According to ωB97X-D3(BJ), gaseous Co(CO)2(NO)(NCMe)⁻ (doublet, in loosely held pieces, anion of: (acetonitrile)dicarbonyl(nitrosyl)cobalt) has a shortest Co-C distance of 1.766 Å and a shortest Co-N distance of 1.707 Å. At the ωB97X-D3(BJ) level, gaseous CoCp(CO)(thf) (name: carbonyl(cyclopentadienyl)(tetrahydrofuran)cobalt) (remark: a ground state's spin is unsure) shows a shortest Co-C distance (center to ligand) of 1.812 Å, a longest Co-C distance (center to ligand) of 2.273 Å, a Co-O distance (center to ligand) of 2.171 Å, a C-Co-Cp angle of 129 degrees, a C-Co-O angle of 101 degrees and a Cp-Co-O angle of 129 degrees.